Relaxed structures from a DFT study of a C vacancy near the interface of SiO2 on 4H-SiC(1-100)

They can include metastable forms and reference structures, such as a clean host or a free molecule. Learned potentials proposed many of the starting structures, and made any amorphous part.

A periodic cell (C79H4O69Si112, charge -3, net moment 1 μB), relaxed in r2SCAN:
264
Lattice="12.3112 0 0 0 10.0772 0 -0.1149 0.7693 25.09" pbc="T T T"
Si 7.625 5.146 0.214
Si 4.538 5.264 0.191
C 7.756 7.046 0.239
C 1.486 7.172 0.248
C 4.606 7.175 0.162
H 3.044 10.023 0.188
Si 1.476 5.282 0.33
Si 10.743 5.135 0.37
C 10.729 7.024 0.403
C 6.073 4.545 1.044
Si 6.106 2.665 1.149
Si 3.033 2.769 1.141
C 9.156 4.513 1.123
Si 6.169 7.736 1.131
Si 12.29 2.638 1.176
Si 9.178 2.672 1.239
C 12.301 4.524 1.18
C 3.035 4.663 1.185
Si 3.061 7.749 1.154
Si 12.271 7.746 1.211
C 3.047 9.618 1.208
C 6.169 9.623 1.185
C 9.193 9.62 1.208
C 12.235 9.625 1.209
Si 9.191 7.722 1.282
Si 4.601 0.183 2.049
C 1.529 2.077 2.036
C 4.552 2.085 2.008
Si 7.666 0.136 2.149
Si 1.503 0.182 2.059
Si 10.717 0.166 2.126
C 7.634 2.042 2.06
C 10.745 2.065 2.08
Si 6.122 5.219 2.887
Si 9.169 5.211 2.934
C 3.051 7.135 2.926
C 6.136 7.076 2.873
Si 3.055 5.25 2.959
Si 12.278 5.2 2.965
C 9.2 7.073 3.003
C 12.292 7.097 2.956
Si 1.516 2.703 3.829
Si 4.579 2.71 3.809
Si 7.653 2.688 3.823
Si 10.738 2.703 3.847
C 7.645 4.529 3.759
C 1.514 4.593 3.844
C 4.583 4.588 3.807
C 10.734 4.579 3.821
Si 1.517 7.74 3.834
Si 4.639 7.726 3.796
C 1.504 9.631 3.831
C 4.603 9.629 3.818
Si 10.722 7.707 3.861
C 7.675 9.627 3.892
C 10.737 9.609 3.871
Si 7.667 7.633 4.336
Si 3.06 0.176 4.705
Si 6.143 0.186 4.723
Si 12.276 0.177 4.73
C 3.045 2.075 4.704
C 6.108 2.083 4.688
C 9.209 2.083 4.717
C 12.286 2.077 4.717
Si 9.193 0.18 4.752
Si 7.665 5.335 5.513
Si 1.509 5.238 5.619
Si 4.6 5.246 5.583
Si 10.733 5.242 5.601
C 1.515 7.128 5.617
C 4.568 7.122 5.58
C 10.782 7.114 5.626
Si 6.257 7.777 6.297
Si 9.094 7.772 6.341
Si 6.129 2.729 6.443
C 6.121 4.595 6.447
Si 3.046 2.715 6.472
Si 9.209 2.729 6.478
Si 12.279 2.717 6.487
C 3.051 4.6 6.494
C 9.213 4.594 6.47
C 12.278 4.601 6.498
Si 3.074 7.743 6.472
Si 12.275 7.743 6.497
C -0.024 9.635 6.508
C 3.049 9.636 6.487
C 6.114 9.691 6.5
C 9.24 9.693 6.528
C 4.581 2.096 7.331
C 7.666 2.101 7.349
Si 4.597 10.277 7.347
Si 7.675 10.279 7.348
C 1.5 2.084 7.362
C 10.765 2.106 7.404
Si 1.511 10.266 7.366
Si 10.751 10.285 7.391
Si 6.135 5.255 8.186
Si 9.206 5.259 8.219
C 6.155 7.132 8.197
C 9.217 7.136 8.238
Si 3.062 5.235 8.267
Si 12.262 5.237 8.27
C -0.028 7.127 8.294
C 3.063 7.126 8.272
Si 1.491 2.707 9.118
Si 4.598 2.724 9.062
Si 7.667 2.729 9.095
C 7.659 4.611 9.083
Si 4.647 7.74 9.093
Si 1.519 7.751 9.143
Si 7.681 7.753 9.088
Si 10.719 7.757 9.144
C 4.598 9.626 9.124
C 7.684 9.645 9.137
Si 10.754 2.733 9.17
C 1.494 4.597 9.15
C 4.617 4.61 9.16
C 10.728 4.621 9.207
C 1.506 9.639 9.161
C 10.764 9.648 9.18
C 3.057 2.058 9.914
C 6.113 2.083 9.952
C 9.198 2.092 10.015
Si 3.068 10.235 9.995
Si 6.136 10.273 9.972
Si 9.216 10.284 10.023
C -0.011 2.108 10.112
Si -0.022 10.279 10.072
Si 7.654 5.254 10.813
Si 1.488 5.247 10.904
C 1.524 7.136 10.938
C 4.671 7.127 10.919
C 7.685 7.15 10.921
Si 4.656 5.237 10.954
Si 10.718 5.275 10.996
C 10.717 7.164 10.992
Si 3.039 2.71 11.598
Si 6.074 2.689 11.69
C 3.04 4.598 11.742
Si 9.21 2.7 11.773
C 6.213 4.562 11.847
C 9.124 4.577 11.765
Si 3.121 7.706 11.761
Si -0.03 7.772 11.8
Si 6.181 7.811 11.805
C 3.078 9.578 11.797
C 6.143 9.688 11.758
C 9.222 9.706 11.833
Si -0.014 2.764 11.913
C -0.044 4.66 11.926
Si 9.178 7.826 11.851
C -0.016 9.636 11.887
C 1.614 2.061 12.645
C 4.522 2.102 12.587
C 7.606 2.13 12.624
Si 4.598 10.286 12.639
C 10.734 2.099 12.712
Si 1.571 10.234 12.672
Si 7.652 10.341 12.657
Si 10.76 10.302 12.772
O 8.703 4.955 13.147
O 3.286 6.937 13.233
O 12.247 7.117 13.319
Si 2.994 5.345 13.435
Si 7.156 4.46 13.493
O 6.385 7.509 13.455
O 8.981 7.578 13.504
Si 0.089 5.517 13.595
H 10.662 2.491 13.735
O 7.313 2.852 13.883
O 2.125 2.525 13.956
Si 3.768 2.784 14.107
H 4.631 9.84 14.051
O 1.568 5.256 14.195
O 1.716 9.742 14.223
O 7.614 9.738 14.186
O 4 4.412 14.334
Si 7.66 8.107 14.312
O 10.819 9.846 14.365
O 11.397 5.103 14.806
O 6.65 5.13 14.852
O 4.196 2.089 15.486
Si 1.758 9.015 15.649
O 2.792 7.757 15.739
O 7.655 7.827 15.919
Si 11.187 9.422 15.879
O 0.237 8.53 15.968
Si 11.339 4.696 16.361
Si 6.11 5.171 16.361
O 11.022 3.108 16.464
O 5.079 6.425 16.456
O 9.963 8.686 16.612
O 11.52 0.625 16.8
Si 3.988 7.541 16.822
O 2.278 10.107 16.752
Si 4.193 2.853 16.905
O 5.481 3.801 16.959
O 2.952 3.873 17.099
O 10.124 5.463 17.088
O 4.627 9.041 17.091
O 0.446 4.941 17.152
Si 8.504 8.359 17.227
O 7.417 5.275 17.264
Si 11.699 2.041 17.474
O 0.937 2.434 17.722
Si 3.587 10.162 17.716
Si 1.532 3.939 17.847
O 4.17 1.587 17.93
Si 8.795 5.54 18.009
O 7.779 9.645 17.962
O 3.25 7.119 18.208
O 8.672 7.15 18.337
O 11.032 2.142 18.934
O 8.893 4.364 19.143
O 3.189 9.605 19.189
O 1.815 4.341 19.383
Si 8.016 10.201 19.507
Si 3.333 8.023 19.557
O 9.588 9.793 19.632
O 7.888 1.79 19.779
O 4.819 7.777 20.127
Si 8.555 3.258 20.323
O 11.689 8.164 20.353
Si 11.279 2.163 20.54
O 2.075 7.613 20.454
O 7.001 9.316 20.466
Si 10.662 9.373 20.77
Si 1.211 4.347 20.889
O 11.532 0.645 21.047
O 0.2 3.088 21.004
O 9.903 2.799 21.096
O 0.387 5.744 21.053
Si 0.608 7.354 21.086
Si 6.1 8.063 21.08
O 6.927 6.672 21.225
O 7.776 4.192 21.423
O 2.436 4.148 21.95
O 9.661 8.975 21.956
Si 7.798 5.659 22.177
O 9.237 6.441 22.327
O 5.462 8.328 22.521
O 0.622 7.909 22.578
Si 9.366 7.891 23.103
O 2.932 8.961 23.118
Si 2.741 4.508 23.515
O 4.091 5.416 23.748
O 7.314 5.467 23.71
Si 1.407 8.789 23.68
Si 4.469 8.909 23.651
O 0.759 10.298 23.69
O 4.978 10.469 23.745
O 10.49 0.847 23.904
O 7.649 0.866 23.878
O 1.45 5.422 23.902
O 7.982 8.213 23.915
H 10.708 5.508 24.04
O 10.645 8.12 24.061
Si 11.974 1.022 24.595
Si 6.177 1.081 24.597
Si 9.066 1.169 24.646
O 2.851 3.252 24.567
O -0.096 2.643 24.773
O 5.953 2.693 24.75
O 9.087 2.796 24.82

A periodic cell (C79H4O69Si112, charge -2), relaxed in r2SCAN:
264
Lattice="12.3112 0 0 0 10.0772 0 -0.1149 0.7693 25.09" pbc="T T T"
Si 7.623 5.127 0.215
Si 4.539 5.245 0.191
C 1.485 7.157 0.249
C 4.614 7.154 0.178
H 3.048 10.011 0.188
Si 1.477 5.268 0.326
C 7.754 7.026 0.266
Si 10.745 5.116 0.369
C 10.724 7.005 0.431
C 6.074 4.522 1.049
Si 3.033 2.756 1.136
C 9.157 4.492 1.126
Si 3.059 7.735 1.148
Si 6.108 2.639 1.156
Si 9.178 2.647 1.246
Si 12.293 2.625 1.173
C 12.303 4.51 1.181
C 3.035 4.649 1.186
Si 6.17 7.713 1.159
Si 12.275 7.733 1.21
C 3.047 9.605 1.208
C 6.171 9.598 1.206
C 9.194 9.595 1.229
C 12.237 9.612 1.212
Si 9.184 7.7 1.32
C 1.531 2.066 2.037
C 4.55 2.07 2.012
Si 1.504 0.172 2.055
Si 4.599 0.169 2.05
Si 10.722 0.152 2.128
C 7.636 2 2.072
C 10.749 2.05 2.084
Si 7.667 0.09 2.176
Si 6.111 5.197 2.881
Si 9.177 5.189 2.93
C 6.127 7.049 2.916
C 3.043 7.125 2.923
Si 3.051 5.24 2.953
Si 12.282 5.189 2.958
C -0.015 7.086 2.955
C 9.191 7.052 3.062
C 7.643 4.485 3.729
Si 1.517 2.698 3.824
Si 4.573 2.699 3.805
Si 7.654 2.654 3.813
Si 10.746 2.693 3.844
C 1.515 4.588 3.844
C 4.577 4.577 3.808
C 10.739 4.569 3.821
Si 1.516 7.737 3.829
Si 4.62 7.719 3.784
C 1.505 9.626 3.831
C 4.599 9.621 3.823
Si 10.741 7.7 3.854
C 7.676 9.579 3.946
C 10.742 9.602 3.877
Si 7.684 7.549 4.493
Si 3.056 0.176 4.704
Si 6.137 0.186 4.723
Si 12.283 0.177 4.729
C -0.022 2.075 4.718
C 3.043 2.072 4.706
C 6.105 2.077 4.688
C 9.213 2.077 4.717
Si 9.201 0.182 4.753
Si 7.665 5.253 5.445
Si 1.51 5.24 5.613
Si 4.589 5.246 5.572
Si 10.745 5.242 5.591
C 1.517 7.131 5.614
C 4.531 7.127 5.572
C 10.823 7.119 5.622
Si 6.126 7.832 6.312
Si 6.128 2.732 6.436
C 6.129 4.613 6.428
Si 9.229 7.824 6.359
Si -0.027 2.725 6.482
Si 3.043 2.723 6.467
Si 9.213 2.733 6.472
C 3.051 4.607 6.491
C 9.207 4.613 6.451
C 12.28 4.608 6.496
Si -0.01 7.755 6.501
Si 3.052 7.754 6.475
C -0.019 9.646 6.511
C 3.046 9.646 6.49
C 6.101 9.713 6.509
C 9.256 9.713 6.538
C 4.582 2.116 7.328
C 7.667 2.114 7.344
Si 4.583 0.225 7.355
Si 10.767 0.232 7.4
C 1.501 2.096 7.363
C 10.766 2.125 7.401
Si 1.513 10.281 7.371
Si 7.676 10.297 7.353
Si 6.14 5.261 8.173
Si 9.204 5.265 8.207
C 6.173 7.15 8.152
C 9.207 7.154 8.198
Si 3.06 5.245 8.265
Si 12.267 5.247 8.268
C -0.024 7.139 8.292
C 3.063 7.138 8.269
Si 1.492 2.72 9.12
Si 4.599 2.74 9.063
Si 7.668 2.741 9.096
C 1.495 4.609 9.148
C 4.623 4.627 9.147
C 7.661 4.626 9.073
Si 1.522 7.765 9.15
Si 4.648 7.757 9.081
Si 7.683 7.775 9.082
Si 10.724 7.774 9.135
C 4.599 9.641 9.121
C 7.685 9.662 9.134
Si 10.755 2.748 9.17
C 10.725 4.638 9.195
C 1.508 9.652 9.162
C 10.766 9.663 9.179
C 3.06 2.072 9.911
C 6.115 2.098 9.948
C 9.199 2.108 10.011
Si 3.069 10.249 10
Si 6.136 10.29 9.974
Si 9.22 10.3 10.026
C -0.012 2.123 10.108
Si -0.02 10.293 10.078
Si 7.654 5.265 10.81
Si 4.659 5.249 10.948
Si 1.49 5.258 10.904
C 1.526 7.148 10.937
C 4.679 7.141 10.896
C 7.687 7.163 10.899
Si 10.718 5.287 10.992
C 10.713 7.178 10.97
Si 3.042 2.724 11.599
Si 6.074 2.703 11.692
C 3.045 4.612 11.734
Si 9.211 2.713 11.775
C 6.214 4.577 11.839
C 9.124 4.59 11.759
Si 3.127 7.72 11.753
Si -0.032 7.785 11.794
Si 6.185 7.826 11.796
Si 9.178 7.841 11.842
C 3.081 9.591 11.794
C 6.145 9.702 11.752
C 9.224 9.72 11.828
Si -0.013 2.777 11.914
C -0.045 4.673 11.919
C -0.015 9.648 11.885
C 1.615 2.074 12.642
C 4.523 2.115 12.585
C 7.607 2.143 12.621
Si 4.601 10.3 12.641
C 10.735 2.111 12.71
Si 1.573 10.244 12.678
Si 7.653 10.354 12.658
Si 10.761 10.314 12.776
O 8.701 4.97 13.137
O 3.312 6.95 13.217
O 12.223 7.126 13.306
Si 3.002 5.361 13.43
O 6.392 7.516 13.437
Si 7.155 4.476 13.493
O 8.98 7.586 13.487
Si 0.084 5.529 13.595
H 10.663 2.503 13.734
O 2.124 2.544 13.949
O 7.312 2.865 13.877
H 4.638 9.85 14.05
Si 3.768 2.797 14.11
O 1.571 5.287 14.178
O 1.724 9.748 14.221
O 7.615 9.743 14.18
O 4.002 4.425 14.327
Si 7.662 8.112 14.309
O 10.817 9.848 14.36
O 6.641 5.146 14.844
O 11.401 5.102 14.803
O 4.196 2.095 15.482
O 2.798 7.758 15.732
Si 1.762 9.016 15.652
O 7.659 7.831 15.911
Si 11.189 9.423 15.877
O 0.238 8.529 15.953
Si 11.345 4.696 16.363
Si 6.112 5.175 16.361
O 11.026 3.109 16.464
O 5.08 6.427 16.461
O 9.962 8.689 16.606
O 11.53 0.627 16.787
Si 3.987 7.542 16.826
O 2.279 10.107 16.753
Si 4.197 2.853 16.908
O 5.487 3.8 16.949
O 2.957 3.875 17.097
O 0.455 4.943 17.143
O 10.132 5.465 17.09
O 4.627 9.041 17.094
O 7.429 5.273 17.247
Si 8.505 8.36 17.227
Si 11.703 2.039 17.472
O 0.941 2.436 17.721
Si 3.587 10.162 17.721
Si 1.537 3.94 17.845
O 4.173 1.587 17.929
Si 8.799 5.538 18.007
O 7.779 9.643 17.962
O 3.242 7.122 18.209
O 8.67 7.149 18.331
O 11.034 2.123 18.932
O 8.887 4.362 19.141
O 3.188 9.606 19.192
O 1.817 4.343 19.381
Si 8.008 10.198 19.509
Si 3.323 8.023 19.56
O 9.576 9.78 19.648
O 7.884 1.787 19.782
O 4.804 7.769 20.139
Si 8.553 3.254 20.32
O 11.671 8.153 20.371
Si 11.277 2.153 20.538
O 2.061 7.617 20.456
O 6.99 9.31 20.465
Si 10.649 9.366 20.786
Si 1.21 4.338 20.884
O 0.203 3.076 20.998
O 9.905 2.798 21.091
O 0.386 5.733 21.058
Si 0.598 7.344 21.089
Si 6.094 8.056 21.079
O 11.521 10.715 21.06
O 6.925 6.666 21.228
O 7.778 4.187 21.427
O 2.436 4.135 21.947
O 9.654 8.975 21.984
Si 7.793 5.651 22.179
O 9.227 6.439 22.35
O 5.469 8.315 22.53
O 0.614 7.892 22.587
Si 9.35 7.889 23.123
O 2.938 8.935 23.132
Si 2.742 4.493 23.509
O 7.306 5.457 23.715
Si 1.408 8.772 23.678
Si 4.476 8.888 23.658
O 0.765 10.284 23.696
O 4.091 5.401 23.751
O 4.976 10.449 23.768
O 7.649 0.839 23.893
O 10.489 0.827 23.92
O 1.451 5.405 23.903
O 7.97 8.206 23.949
H 10.711 5.501 24.038
O 10.62 8.118 24.098
Si 11.977 1.007 24.594
Si 6.181 1.055 24.61
O 2.853 3.238 24.567
Si 9.065 1.142 24.657
O -0.095 2.629 24.774
O 5.958 2.667 24.763
O 9.083 2.77 24.832

A periodic cell (C79H4O69Si112, charge -2), relaxed in r2SCAN:
264
Lattice="12.3112 0 0 0 10.0772 0 -0.1149 0.7693 25.09" pbc="T T T"
C 4.567 7.212 0.123
Si 7.602 5.187 0.204
Si 4.505 5.298 0.173
C 7.732 7.091 0.202
C 1.452 7.199 0.241
H 3.015 10.047 0.175
Si 1.451 5.307 0.324
Si 10.718 5.17 0.388
C 10.705 7.058 0.421
C 6.047 4.593 1.038
Si 6.127 7.79 1.034
Si 6.074 2.713 1.13
Si 3.009 2.793 1.131
Si 3.029 7.776 1.135
C 6.149 9.676 1.143
Si 9.16 2.726 1.238
Si 12.271 2.667 1.176
C 9.125 4.571 1.154
C 12.276 4.554 1.188
C 3.011 4.689 1.179
Si 12.249 7.778 1.216
C 3.023 9.643 1.196
C 9.174 9.675 1.179
C 12.211 9.656 1.203
Si 9.159 7.78 1.255
Si 4.579 0.209 2.027
C 1.509 2.1 2.035
C 4.533 2.108 1.995
Si 1.483 0.206 2.053
Si 7.647 0.232 2.081
Si 10.699 0.205 2.113
C 7.607 2.123 2.054
C 10.72 2.102 2.082
C 6.09 7.13 2.775
Si 6.086 5.243 2.876
C 3.021 7.148 2.907
Si 9.129 5.245 2.966
Si 12.255 5.219 2.974
Si 3.029 5.262 2.955
C 9.122 7.14 3.023
C 12.244 7.119 2.969
Si 1.501 2.714 3.828
Si 4.562 2.716 3.798
Si 7.623 2.734 3.839
C 1.493 4.603 3.844
C 4.566 4.595 3.794
C 7.602 4.612 3.819
C 10.699 4.614 3.833
Si 4.595 7.737 3.79
Si 1.493 7.751 3.837
C 1.489 9.642 3.825
C 4.594 9.639 3.796
C 7.665 9.707 3.805
Si 10.718 2.728 3.852
Si 7.498 7.819 3.875
Si 10.686 7.75 3.879
C 10.72 9.641 3.864
Si 3.056 0.175 4.697
Si 6.132 0.193 4.713
Si 9.187 0.21 4.746
Si 12.271 0.193 4.73
C 3.034 2.076 4.696
C 6.091 2.086 4.684
C 9.181 2.109 4.724
C 12.267 2.094 4.716
C 4.655 7.083 5.532
Si 1.5 5.23 5.625
Si 4.589 5.224 5.585
Si 10.694 5.25 5.622
C 1.513 7.121 5.615
C 10.681 7.138 5.645
Si 7.544 5.258 5.655
Si 6.695 7.559 6.142
C 6.206 9.599 6.441
Si 3.054 2.685 6.474
Si 6.107 2.663 6.469
Si 9.196 2.727 6.505
Si 12.276 2.72 6.493
C 6.056 4.496 6.5
C 3.043 4.575 6.493
C 9.179 4.607 6.503
C 12.255 4.61 6.502
Si 3.137 7.712 6.45
Si 12.261 7.745 6.51
C -0.015 9.634 6.502
C 3.074 9.604 6.466
C 9.262 9.708 6.528
Si 9.105 7.818 6.582
C 4.584 2.014 7.33
Si 4.656 10.184 7.315
C 1.502 2.068 7.357
C 7.666 2.079 7.367
C 10.764 2.111 7.412
Si 1.538 10.245 7.362
Si 7.683 10.262 7.357
Si 10.776 10.293 7.403
Si 6.139 5.213 8.225
C 6.234 7.072 8.193
Si -0.038 5.225 8.287
Si 3.078 5.208 8.271
Si 9.219 5.24 8.275
C -0.01 7.116 8.299
C 3.104 7.099 8.253
C 9.27 7.121 8.345
Si 1.508 2.685 9.122
Si 4.612 2.675 9.065
Si 7.68 2.7 9.12
C 7.674 4.577 9.111
Si 1.558 7.729 9.134
Si 4.708 7.697 9.066
Si 7.695 7.72 9.143
C 4.636 9.582 9.107
C 7.707 9.617 9.145
Si 10.769 2.717 9.193
C 1.507 4.576 9.15
C 4.622 4.565 9.171
C 10.745 4.604 9.231
Si 10.769 7.747 9.207
C 1.531 9.616 9.151
C 10.788 9.639 9.187
C 3.072 2.024 9.914
C 6.127 2.05 9.963
C 9.216 2.069 10.03
Si 3.1 10.201 9.984
Si 6.158 10.24 9.979
Si 9.236 10.261 10.041
C 0.009 2.091 10.116
Si 0.007 10.264 10.078
Si 7.669 5.227 10.843
Si 1.51 5.224 10.91
C 1.552 7.114 10.926
C 4.702 7.094 10.905
Si 4.671 5.203 10.964
Si 10.741 5.256 11.028
C 7.712 7.122 10.96
C 10.752 7.146 11.03
Si 3.06 2.682 11.602
Si 6.09 2.661 11.704
C 3.057 4.57 11.746
Si 3.152 7.678 11.75
Si 9.229 2.678 11.793
C 9.143 4.555 11.787
Si 0.012 7.754 11.816
Si 6.199 7.782 11.824
C 3.104 9.55 11.786
C 6.163 9.659 11.763
C 9.245 9.682 11.846
Si 0.011 2.745 11.925
C 6.226 4.534 11.863
C -0.017 4.641 11.939
Si 9.202 7.804 11.885
C 0.01 9.617 11.886
C 1.637 2.036 12.649
C 4.539 2.073 12.592
C 7.624 2.105 12.636
Si 4.618 10.258 12.642
C 10.759 2.079 12.719
Si 1.599 10.21 12.672
Si 7.67 10.316 12.669
Si 10.785 10.283 12.781
O 8.715 4.93 13.166
O 3.315 6.91 13.221
O -0.003 7.104 13.332
Si 3.02 5.319 13.441
Si 7.167 4.433 13.516
O 6.396 7.485 13.472
O 8.999 7.558 13.532
Si 0.124 5.501 13.612
H 10.689 2.467 13.745
O 7.324 2.822 13.895
O 2.147 2.501 13.958
Si 3.79 2.758 14.115
H 4.643 9.809 14.052
O 1.599 5.229 14.21
O 1.738 9.715 14.217
O 7.626 9.715 14.196
O 4.03 4.386 14.331
Si 7.669 8.085 14.333
O 10.84 9.827 14.368
O 11.413 5.1 14.807
O 6.67 5.105 14.874
O 4.215 2.068 15.495
O 2.801 7.739 15.738
Si 1.768 8.998 15.652
O 7.659 7.812 15.938
Si 11.198 9.412 15.889
O 0.247 8.521 15.973
Si 11.343 4.69 16.362
Si 6.115 5.156 16.38
O 11.03 3.102 16.455
O 5.079 6.406 16.461
O 9.967 8.682 16.615
O 2.287 10.096 16.746
O 11.527 0.618 16.806
Si 3.99 7.524 16.828
Si 4.201 2.836 16.914
O 5.489 3.784 16.973
O 2.956 3.856 17.094
O 10.121 5.454 17.081
O 4.629 9.022 17.102
O 0.45 4.936 17.151
Si 8.512 8.356 17.238
O 7.412 5.277 17.294
Si 11.7 2.038 17.473
O 0.937 2.429 17.733
Si 3.589 10.149 17.719
Si 1.538 3.933 17.843
O 4.173 1.572 17.94
Si 8.802 5.54 18.017
O 7.78 9.643 17.964
O 3.242 7.103 18.212
O 8.688 7.15 18.349
O 11.021 2.15 18.928
O 8.907 4.37 19.156
O 3.18 9.594 19.19
O 1.821 4.349 19.377
Si 8.016 10.211 19.503
Si 3.331 8.012 19.555
O 9.589 9.803 19.628
O 7.887 1.798 19.782
O 4.823 7.77 20.116
Si 8.559 3.261 20.325
O 11.697 8.172 20.327
Si 11.278 2.168 20.531
O 2.086 7.606 20.475
O 7.005 9.325 20.468
Si 10.675 9.382 20.749
Si 1.203 4.356 20.874
O 11.545 0.65 21.035
O 0.196 3.096 20.996
O 0.377 5.75 21.047
O 9.903 2.793 21.105
Si 0.604 7.358 21.073
Si 6.097 8.076 21.068
O 6.926 6.688 21.242
O 7.784 4.201 21.433
O 2.421 4.162 21.948
O 9.69 8.985 21.952
Si 7.801 5.668 22.175
O 9.239 6.453 22.34
O 5.44 8.358 22.504
O 0.586 7.922 22.57
Si 9.365 7.912 23.09
O 2.892 8.996 23.097
Si 2.716 4.526 23.506
Si 4.432 8.949 23.608
O 4.068 5.434 23.744
O 7.314 5.484 23.715
Si 1.37 8.811 23.66
O 0.731 10.324 23.684
O 4.949 10.51 23.713
O 7.629 0.926 23.853
O 10.471 0.899 23.884
O 1.426 5.44 23.903
O 7.973 8.25 23.89
H 10.658 5.54 24.061
O 10.617 8.159 24.088
Si 6.147 1.137 24.553
Si 11.953 1.056 24.582
Si 9.049 1.229 24.613
O 2.829 3.272 24.564
O 5.932 2.747 24.73
O 12.194 2.675 24.776
O 9.067 2.853 24.82
